r²SCAN+SOC predicts that Y2Pt4InAl (P-3m1, no. 164) (remark: doubtful: it includes the strain energy of another functional's geometry) has a ΔH_f of -1.12 eV atom⁻¹.

GGA-PBEsol gives ZnGaNS (Pmc21, no. 26) a ΔH_f of -0.52 eV atom⁻¹.

r²SCAN gives YAuSi (Pnma, no. 62) (remark: doubtful: it includes the strain energy of another functional's geometry) a ΔH_f of -0.88 eV atom⁻¹.

mBEEF predicts that ordered Sn0.5Si0.4Ge0.1 (Cm, no. 8) (remark: doubtful: it includes the strain energy of another functional's geometry) has a ΔH_f of 0.16 eV atom⁻¹.

HSE06 gives TiPdIn (P63/mmc, no. 194) (remark: doubtful: it includes the strain energy of another functional's geometry) a ΔH_f of -0.55 eV atom⁻¹.

r²SCAN+rVV10 gives Bi5SbS2Te7 (Cm, no. 8) (remark: doubtful: it includes the strain energy of another functional's geometry) a ΔH_f of -0.26 eV atom⁻¹.

r²SCAN predicts that BiCoO3 (bismuth cobaltate) (Pnma, no. 62) has a ΔH_f of -1.21 eV atom⁻¹.

HSE06 gives Rb2SrSn2Se4 (C2/m, no. 12) a ΔH_f of -1.15 eV atom⁻¹.